{"formula": "a free-standing (101) film of 5 cation layers cut from tetragonal (P42/nmc) ZrO2", "case": "indexed on a 3.6 × 3.6 × 5.2 Å cell, with 3 NH3 taken up on each face per 45 Å² cell", "xc": "one-shot HSE06 on r²SCAN+rVV10 orbitals and geometries", "remark": "not checked against measurements; it may have no barrier to the lower form; only metastable", "surface formation energy (mean of both faces, relative to the crystal and free NH3 at 0 K) [J/m2]": 0.41, "relative energy (references: bulk monoclinic P21/c and free NH3, 0 K) [meV per cation]": 214.3, "ΔE_ads per NH3 vs. the bare slab (exothermic if negative) [eV]": -0.705}
{"formula": "free-standing (001) slab of polar orthorhombic (Pca21) HfO2 with 2 cation layers", "case": "polar c axis, OH⁻ groups added to the positive face and H⁺ ions to the negative face, 1 of each per 26 Å² surface cell", "xc": "r²SCAN on r²SCAN+rVV10 geometries", "remark": "not checked against measurements", "surface formation energy (mean of both faces, relative to the crystal and free H2O at 0 K) [J/m2]": 1.24, "relative energy (references: bulk monoclinic P21/c and free H2O, 0 K) [meV per cation]": 1076.2, "bulk energy of the parent phase with respect to monoclinic P21/c bulk [meV per cation]": 61.7}
{"formula": "free-standing (100) slab of antipolar orthorhombic (Pbca) Hf0.5Zr0.5O2 with 6 cation layers", "case": "2 O replaced (2 F for each) per 27 Å² surface cell per side, layer-by-layer Hf/Zr ordering, indices of the 10.0 × 5.2 × 5.1 Å bulk cell", "xc": "one-shot HSE06 on r²SCAN+rVV10 orbitals and geometries", "remark": "not checked against measurements", "surface formation energy (mean of both faces, relative to the crystal and free HF and H2O at 0 K) [J/m2]": -1.00, "E_form referenced to monoclinic P21/c bulk and free molecular HF and H2O at 0 K [meV per cation]": -220.0, "bulk energy of the parent phase with respect to monoclinic P21/c bulk [meV per cation]": 54.8, "energy of the exchange reaction between the bare film and HF, evolving H2O, per O replaced by 2 F (negative if exothermic) [eV]": -2.354, "ionization energy shift with respect to the bare film (referenced to the bulk band edge, average of both faces) [eV]": 0.13}